{"compound": "indium(II) telluride (InTe)", "space_group": "R-3m, rhombohedral", "method": "r²SCAN+D3(BJ)", "lowest q = 0 optical phonon frequency ν_opt (minus sign if imaginary) [cm⁻¹]": 35.14}
{"compound": "digallium pentatelluride (Ga2Te5)", "space_group": "I4/m, tetragonal", "system": "biaxially strained by +2.4% in the (001) plane", "method": "r2SCAN", "lowest q = 0 optical phonon frequency ν_opt (minus sign if imaginary) [cm⁻¹]": 70.02, "mean κ_lat (T = 300 K) [W m-1 K-1]": 2.370, "κ_L (⊥ c, 300 K) [W m-1 K-1]": 1.835, "phonon thermal conductivity along the c-axis at 300 K [W m-1 K-1]": 3.439, "average lattice thermal conductivity of the isotopically pure crystal at 300 K [W m-1 K-1]": 2.404}
{"compound": "Al2PAs", "space_group": "P3m1, trigonal", "method": "GFN1-xTB (tight binding)", "lowest q = 0 optical phonon frequency ν_opt (minus sign if imaginary) [cm⁻¹]": 67.33}
{"compound": "Ca4Pt2FeNiN2", "space_group": "I4/mmm, tetragonal", "system": "biaxially strained by +1.6% in the (001) plane", "method": "PBEsol", "lowest q = 0 optical phonon frequency ν_opt (minus sign if imaginary) [cm⁻¹]": 25.95}
{"compound": "CsBe4P3", "space_group": "P4/mmm, tetragonal", "system": "-1% [100] uniaxial strain", "method": "GAM", "lowest q = 0 optical phonon frequency ν_opt (minus sign if imaginary) [cm⁻¹]": 90.45}
{"compound": "alpha-silver gallate", "system": "+1% [11-20] uniaxial strain", "method": "PBEsol", "lowest q = 0 optical phonon frequency ν_opt (minus sign if imaginary) [cm⁻¹]": 84.29}
{"compound": "Hf2NbV5S12", "space_group": "P1", "system": "+2.4% biaxial strain in the (001) plane", "method": "HSE06", "lowest q = 0 optical phonon frequency ν_opt (minus sign if imaginary) [cm⁻¹]": 62.88}
{"compound": "Cd3HgMn2Te6", "space_group": "P3m1", "method": "SevenNet-0+D3(BJ) (machine-learned potential)", "remark": "not the ground state", "lowest q = 0 optical phonon frequency ν_opt (minus sign if imaginary) [cm⁻¹]": 13.49}